Calculated properties

r2SCAN ΔSCF gives an In atom (neighbours O at 2.03, 2.15, 2.15 and 2.31 Å; H at 1.81 Å; nearest metal Zn at 3.16 Å; 1.81 Å from the defect) at an O vacancy holding two H (charge 0; as two H on metals; the missing O was bonded to 2 In and 2 Zn; nearest metals In at 2.0 Å, Zn at 2.2 Å, In at 2.3 Å, Zn at 2.5 Å and Zn at 3.5 Å) in InGaZnO₄ (amorphous, low density, 5.53 g/cm³) (remark: not checked against measurements; a learned potential made the glass) a XPS chemical shift ΔEb of the In 3d level relative to its mean in the defect-free film of 0.17 eV.